Simulation summary

C on N's site next to C on N's site in BN in F-43m (charge +1, spin 1/2, about C2v symmetry, nucleus: B with 2 N at 1.51 Å and 2 C at 1.59 Å, 1.59 Å from the atom with the most spin) was studied in r2SCAN on HSE06 geometries, where its C_Q(¹¹B) equals 0.77 MHz and its net unpaired spin inside the atomic Voronoi polyhedron equals -0.007 electrons. Within HSE06, B(Al)-V(N) in aluminium nitride (AlN) (charge +2, spin 1/2, about Cs symmetry, nucleus: B with 3 N at 1.52 to 1.53 Å, part of the defect, 3.68 Å from the atom with the most spin) is found to have a C_Q(¹¹B) of 3.68 MHz, a quadrupole asymmetry parameter of 0.00 and a net unpaired spin inside the atomic Voronoi polyhedron of 0.039 electrons. B(Si)-Si(Hf) in hafnon (hafnium orthosilicate) (charge -2, spin 1/2, about Cs symmetry, nucleus: B with 4 O at 1.46 to 1.54 Å, part of the defect, 2.41 Å from the atom with the most spin) was studied in r2SCAN on HSE06 geometries, where its C_Q(¹¹B) equals 0.74 MHz and its net unpaired spin inside the atomic Voronoi polyhedron equals 0.001 electrons.